Computed values

Pt2Al3 (P-3m1), Si substituting for Pt, 1 in 18 / optB88-vdW / average DOS within approximately ±0.4 eV of the Fermi level: 0.176 states/eV per atom
ordered Cd0.75Zn0.25Te (010) surface (Pmc21, #26), 15.6 Å thick film / r2SCAN+rVV10 / E_surf: 0.4 J m-2